SiO2/Si(001), Si dangling bond (backed by three O) with added OH (charge 0; 2.6 Å into the amorphous SiO2 from the interface; nearest its centre are O at 0.5 Å, H at 1.0 Å and Si at 1.3 Å) in a stack / PBEsol on HSE06 geometries (remark: atoms' shifts narrowly missed their lab check; one small model of the interface) / defect-induced Si 2p core-level binding-energy shift without final-state effects, for an individual atom 3.9 Å from the defect centre 0.11 eV / defect-induced initial-state Si 2p binding-energy shift for one atom 4.0 Å from the defect center (lower-valued of 2 site types at that distance) -0.08 eV / defect-induced initial-state Si 2p binding-energy shift for one atom 4.0 Å from the defect center (higher-valued of 2 site types at that distance) 0.01 eV / defect-induced Si 2p core-level binding-energy shift without final-state effects, for an individual atom 4.1 Å from the defect centre -0.01 eV / average initial-state O 1s BE shift due to the defect for 2 atoms 4.6 Å from its center 0.01 eV
SiO2 on the basal planes of 4H-SiC, Si vacancy with added 2 H (charge -2; 3.4 Å into the 4H-SiC from the interface at the Si face (0001) of 4H-SiC; nearest its centre are H at 0.8 Å, H at 0.8 Å and C at 1.9 Å) in a stack / PBEsol on HSE06 geometries (remark: atoms' shifts narrowly missed their lab check; one small model of the interface) / defect-induced Si 2p BE shift without final-state effects (one atom 3.1 Å from the defect center, 3rd highest signed value of the 3 site types there) -1.30 eV / initial-state ΔBE(Si 2p) due to the defect (single atom, 2nd highest ΔBE of 3 site types 3.1 Å from defect center) -1.19 eV / initial-state Si 2p binding-energy shift caused by the defect (mean over 2 atoms 3.1 Å from the defect's centre, the highest in value of 3 sorts there) -0.83 eV / average initial-state Si 2p BE shift due to the defect for 2 atoms 3.2 Å from its center -1.17 eV / defect-induced Si 2p core-level binding-energy shift without final-state effects, for an individual atom 3.3 Å from the defect centre -1.35 eV / average initial-state C 1s BE shift due to the defect for 3 atoms 3.7 Å from its center -0.76 eV